Calculated properties

Task: estimate the r2SCAN+rVV10 result for monoclinic (P21/c) Hf0.5Zr0.5O2 with Al on 12.5% of the cation sites and compensating vacancies on 3.12% of the O sites (clamped to the polar phase's (001) plane at 0% biaxial strain, in its own lowest orientation, one quasi-random Hf14Zr14Al4O62 cell).
Answer: volume per cation 33.70 Å3 and σin-plane, mean (+ tensile, − compressive) 0.5 GPa

Q: What does r2SCAN+rVV10 give for ZrO2 with the monoclinic P21/c structure and 6.25% cationic substitution by Ce (polar-phase (111) in-plane lattice, ε∥ = +2%, this phase in its lowest-energy epitaxial orientation, single quasirandom Zr30Ce2O64 supercell)?
A: The volume per cation is 34.42 Å3 and the σin-plane, mean (+ tensile, − compressive) is -1.4 GPa.

Q: What does r2SCAN+rVV10 give for polar orthorhombic (Pca21) HfO2 with Si on 6.25% of the cation sites ((001) film at 0% biaxial strain, one quasi-random Hf30Si2O64 cell, uniform polarization reversal with the polar and spacer layers swapping roles)?
A: The average volume per cation in the transition-state structure is 33.22 Å3 and the calculated band gap Eg (at the transition state) is 5.0 eV.

Task: estimate the r2SCAN+rVV10 result for erbium-doped HfO2 in the polar Pca2_1 phase, Er on 12.5% of cation sites with compensating V_O on 3.12% of O sites (zero stress, one Hf28Er4O62 special quasirandom structure (SQS)).
Answer: volume per cation 33.79 Å3 and ⟨δ_polar⟩ of the anions from fluorite sites 0.243 Å

Q: What does r2SCAN+rVV10 give for (Li, V) co-doped layered hexagonal AlN with 4.17% Li and 4.17% V on the cation sites, layers held flat (zero stress, one Al44Li2V2N48 special quasirandom structure (SQS))?
A: The volume per cation is 19.47 Å3 and the c-to-a ratio is 1.260.

Q: What does r2SCAN+rVV10 give for Pca2₁ ZrO2 with 12.5% Y on cation sites and compensating vacancies on 3.12% of O sites, dopants filling adjacent cation planes perpendicular to the b axis in turn (stress-free Zr28Y4O62 supercell, lowest-barrier unconstrained polarization reversal pathway found in 32 f.u.) (remark: the polar phase is strongly distorted)?
A: The average volume per cation in the transition-state structure is 34.32 Å3 and the calculated band gap Eg (at the transition state) is 4.3 eV.

Q: What does r2SCAN+rVV10 give for GaN (wurtzite), Ca content 8.33% and Zr content 8.33% of cation sites (zero stress, one Ga40Ca4Zr4N48 special quasirandom structure (SQS))?
A: The volume per cation is 24.14 Å3, the c-to-a ratio is 1.600 and the average internal parameter u is 0.3818.

Task: estimate the r2SCAN+rVV10 result for tetragonal (P42/nmc) ZrO2 with Ta on 12.5% of the cation sites and compensating vacancies on 3.12% of the cation sites (stress-free, one quasi-random Zr27Ta4O64 cell).
Answer: volume per cation 33.47 Å3

Task: estimate the r2SCAN+rVV10 result for polar orthorhombic (Pca21) Hf0.25Zr0.75O2 with Ge on 3.12% of the cation sites (stress-free, one quasi-random Zr24Hf7GeO64 cell).
Answer: volume per cation 33.67 Å3 and ⟨δ_polar⟩ of the anions from fluorite sites 0.266 Å

Task: estimate the r2SCAN+rVV10 result for HfO2:Ti (Pca2₁, Ti on 6.25% of cation sites) (uniform switching with polar-spacer interchange, (111) film, ε_biax = -3%, one quasirandom Hf30Ti2O64 cell).
Answer: average volume per cation in the transition-state structure 32.71 Å3 and calculated band gap Eg (at the transition state) 3.4 eV

Task: estimate the r2SCAN+rVV10 result for nitrogen-deficient layered hexagonal Al0.75Sc0.25N (no buckling allowed) with Ca at a cation fraction of 18.8% compensated by vacancies at 6.25% of the nitrogen positions (zero stress, one Al27Sc12Ca9N45 special quasirandom structure (SQS)).
Answer: volume per cation 23.82 Å3 and c-to-a ratio 1.233

Q: What does r2SCAN+rVV10 give for aluminum-doped ZrO2 in the polar Pca2_1 phase, Al on 6.25% of cation sites with compensating V_O on 1.56% of O sites (polar-phase (001) in-plane lattice, ε∥ = +3%, this phase in its lowest-energy epitaxial orientation, single quasirandom Zr30Al2O63 supercell)?
A: The volume per cation is 34.83 Å3 and the σin-plane, mean (+ tensile, − compressive) is 7.8 GPa.

Task: estimate the r2SCAN+rVV10 result for zinc-blende-type AlN alloyed with Mg and Zr at cation fractions of 12.5% and 12.5%, respectively (zero stress, one Al36Mg6Zr6N48 special quasirandom structure (SQS)).
Answer: volume per cation 22.52 Å3

Q: What does r2SCAN+rVV10 give for aluminum-doped Hf0.5Zr0.5O2 in the polar Pca2_1 phase, Al on 6.25% of cation sites with compensating V_O on 1.56% of O sites (polar-phase (001) in-plane lattice, ε∥ = +3%, this phase in its lowest-energy epitaxial orientation, single quasirandom Hf15Zr15Al2O63 supercell)?
A: The volume per cation is 34.42 Å3 and the σin-plane, mean (+ tensile, − compressive) is 7.4 GPa.

Q: What does r2SCAN+rVV10 give for AlN (wurtzite), Ca content 8.33% and Hf content 8.33% of cation sites ((0001) film, biaxial strain ε = +3%, one quasi-random cation arrangement in an Al40Ca4Hf4N48 cell)?
A: The volume per cation is 23.14 Å3, the c-to-a ratio is 1.488, the average internal parameter u is 0.3984 and the σin-plane, mean (+ tensile, − compressive) is 9.9 GPa.

Q: What does r2SCAN+rVV10 give for Hf0.5Zr0.5O2 + 6.25 at.% La (cation basis), orthorhombic Pbca, antipolar, with 1.56% of O sites empty to balance the dopant charge (polar-phase (111) in-plane lattice, ε∥ = +2%, this phase in its lowest-energy epitaxial orientation, single quasirandom Hf15Zr15La2O63 supercell)?
A: The volume per cation is 34.67 Å3 and the σin-plane, mean (+ tensile, − compressive) is 6.6 GPa.

Task: estimate the r2SCAN+rVV10 result for (Ca, Si) co-doped layered hexagonal AlN with 8.33% Ca and 8.33% Si on the cation sites, layers held flat (epitaxial constraint: wurtzite-phase (0001), biaxial strain +3%, single quasirandom configuration, Al40Ca4Si4N48).
Answer: volume per cation 19.54 Å3, c-to-a ratio 1.333 and σin-plane, mean (+ tensile, − compressive) -14.9 GPa

Q: What does r2SCAN+rVV10 give for cubic rocksalt (B1) ZnO with 25% beryllium substitution on the cation sublattice (zero stress, one Zn36Be12O48 special quasirandom structure (SQS))?
A: The volume per cation is 18.82 Å3.

Q: What does r2SCAN+rVV10 give for ZrO2 + 3.12 at.% Mg (cation basis), orthorhombic Pbca, antipolar, with 1.56% of O sites empty to balance the dopant charge (polar-phase (001) in-plane lattice, ε∥ = -1%, this phase in its lowest-energy epitaxial orientation, single quasirandom Zr31MgO63 supercell)?
A: The volume per cation is 33.37 Å3 and the σin-plane, mean (+ tensile, − compressive) is -3.0 GPa.

Q: What does r2SCAN+rVV10 give for (Zn, Si) co-doped layered hexagonal AlN with 8.33% Zn and 8.33% Si on the cation sites, layers held flat (zero stress, one Al40Zn4Si4N48 special quasirandom structure (SQS))?
A: The volume per cation is 19.48 Å3 and the c-to-a ratio is 1.271.

Task: estimate the r2SCAN+rVV10 result for polar orthorhombic (Pca21) Hf0.5Zr0.5O2 with Ca on 6.25% of the cation sites and Nb on 12.5% of the cation sites (zero stress, one Hf13Zr13Nb4Ca2O64 special quasirandom structure (SQS)).
Answer: volume per cation 33.53 Å3 and ⟨δ_polar⟩ of the anions from fluorite sites 0.284 Å

Task: estimate the r2SCAN+rVV10 result for Mg-doped wurtzite ZnO with Mg on 58.3% of cation sites (zero stress, one Mg28Zn20O48 SQS supercell, best unconstrained minimum-energy path found for switching 48 f.u.).
Answer: average volume per cation in the transition-state structure 22.79 Å3, (c/a)_TS 1.386 and calculated band gap Eg (at the transition state) 2.7 eV

Q: What does r2SCAN+rVV10 give for La-doped m-Hf0.5Zr0.5O2 (P21/c), 12.5 cat% La, with 3.12% compensating O vacancies (polar-phase (001) in-plane lattice, ε∥ = -2%, this phase in its lowest-energy epitaxial orientation, single quasirandom Hf14Zr14La4O62 supercell)?
A: The volume per cation is 35.01 Å3 and the σin-plane, mean (+ tensile, − compressive) is -8.6 GPa.

Q: What does r2SCAN+rVV10 give for t-phase ZrO2 (P42/nmc) with 9.38% Co (cation-site basis) and 4.69% compensating O vacancies (O-site basis) (zero stress, one Zr29Co3O61 special quasirandom structure (SQS))?
A: The volume per cation is 33.11 Å3 and the net spin magnetization per simulation cell (FM initial moments) is 9 μ_B.

Q: What does r2SCAN+rVV10 give for zinc blende AlN with Ca on 4.17% of the cation sites and O on 4.17% of the anion sites (stress-free, one quasi-random Al46Ca2N46O2 cell)?
A: The volume per cation is 21.23 Å3.

Q: What does r2SCAN+rVV10 give for scandium-doped HfO2 in the polar Pca2_1 phase, Sc on 12.5% of cation sites with compensating V_O on 3.12% of O sites (stress-free, one Hf28Sc4O62 SQS, homogeneous ferroelectric reversal along the tetragonal-mediated path)?
A: The average volume per cation in the transition-state structure is 32.84 Å3 and the calculated band gap Eg (at the transition state) is 4.5 eV.

Task: estimate the r2SCAN+rVV10 result for wurtzite GaN with Gd on 16.7% of the cation sites ((0001) film at +3% biaxial strain, one quasi-random Ga40Gd8N48 cell).
Answer: volume per cation 25.59 Å3, c-to-a ratio 1.519, average internal parameter u 0.3919 and σin-plane, mean (+ tensile, − compressive) 9.0 GPa

Q: What does r2SCAN+rVV10 give for bismuth-doped o-Hf0.5Zr0.5O2 (Pbcn), dopant content 12.5% of cation sites, compensating oxygen-vacancy content 3.12% of oxygen sites (zero stress, one Hf14Zr14Bi4O62 special quasirandom structure (SQS))?
A: The volume per cation is 37.05 Å3.

Task: estimate the r2SCAN+rVV10 result for barium-doped HfO2 in the polar Pca2_1 phase, Ba on 3.12% of cation sites with compensating V_O on 1.56% of O sites ((001) film, +1% biaxial strain, Hf31BaO63 SQS cell, homogeneous polarization switching via the tetragonal phase) (remark: the tetragonal structure is no minimum here, so the path may pass by others).
Answer: average volume per cation in the transition-state structure 34.12 Å3 and calculated band gap Eg (at the transition state) 4.6 eV

Q: What does r2SCAN+rVV10 give for rock salt Al0.75Sc0.25N with Ge on 6.25% of the cation sites and compensating vacancies on 2.08% of the cation sites (stress-free, one quasi-random Al32Sc12Ge3N48 cell)?
A: The volume per cation is 18.24 Å3.

Q: What does r2SCAN+rVV10 give for polar orthorhombic (Pca21) HfO2 with Sc on 12.5% of the cation sites and Ta on 12.5% of the cation sites (stress-free, one Hf24Sc4Ta4O64 SQS, homogeneous ferroelectric reversal along the tetragonal-mediated path) (remark: the tetragonal structure is distorted)?
A: The average volume per cation in the transition-state structure is 32.97 Å3 and the calculated band gap Eg (at the transition state) is 4.3 eV.

Q: What does r2SCAN+rVV10 give for layered hexagonal phase of ZnO with a beryllium cation fraction of 8.33%, constrained to stay flat (zero stress, one Zn44Be4O48 special quasirandom structure (SQS))?
A: The volume per cation is 21.80 Å3 and the c-to-a ratio is 1.352.